First-principles data

Cl in an interstitial position in ordered Ga₀.₅Al₁.₅O₃ [R3̄] was studied in the study of a defect (r2SCAN, against HSE06's band edges), where its E_f(defect) at EF = (EV + EC)/2 for the most favorable chemical potentials equals 10.15 eV and its formation energy of interstitial Cl at mid-gap, referenced to elemental Cl equals 8.95 eV.